First-principles data

monoclinic BrClHK₃ (P2₁/m) / r2SCAN+rVV10 / E_hull: 23 meV atom⁻¹ / energy of cohesion: 2.82 eV/atom / ρ: 2.20 g/cm3
monoclinic C₁₆H₁₃Br₂NO (P2₁/m) / HSE06 / calculated VBM–CBM gap: 2.93 eV
Au2Sb (C2/m) / r2SCAN / stiffness matrix element C46: -15.8 GPa
Dy3InS6 (Pnnm) / r2SCAN (remark: 4f levels left out) / E_hull: 5 meV atom⁻¹ / ρ: 6.21 g/cm3
Au2InAl (R-3m) / r2SCAN / spectral extent of optical hyperbolicity: 0.00 eV / avg. Im ε_inter for λ from 800 to 2500 nm: 48
monoclinic CoSe₂ (C2/m) / r2SCAN / log-log slope of magnetic moment versus volume: 6.07 / K: 95.3 GPa
tetragonal NiSb₄Y₂ (P4̄m2) / r2SCAN+rVV10 / calculated Eg (with SOC): 0.00 eV
monoclinic Br₈Fe₂Ru (C2/m) / r2SCAN+U+rVV10 shifted to the HSE06 gap / refractive index in the long-wavelength limit: 2.29 / electronic part of the relative permittivity (εel): 5.23 / optical anisotropy Δn in the long-wavelength limit: 0.493 / birefringence (λ = 589 nm): 1.850 / optical absorption edge at 1 μm⁻¹ (direct transitions only): 1.88 eV / calculated E_onset − Eg: 0.38 eV